- SrAg2Ge2 (I4/mmm): RPBE + Boltzmann transport (remark: the same calculation in r2SCAN missed its lab check) electron mean free path at 295 K, as ρλ over the phonon-limited resistivity (along a) 9.87 nm, electron mean free path at 295 K, as ρλ over the phonon-limited resistivity (along c) 11.7 nm, current-weighted electron mean free path at 295 K (along a) 10.6 nm, current-weighted electron mean free path at 295 K (along c) 11.8 nm
- LuOs2 (P63/mmc): r²SCAN+SOC + Boltzmann transport (remark: the same calculation in r2SCAN missed its lab check; the mean free path is too short for Boltzmann transport to be reliable) electron mean free path at 295 K, as ρλ over the phonon-limited resistivity (along a) 1.19 nm, electron mean free path at 295 K, as ρλ over the phonon-limited resistivity (along c) 1.10 nm, current-weighted electron mean free path at 295 K (along a) 1.38 nm, current-weighted electron mean free path at 295 K (along c) 1.20 nm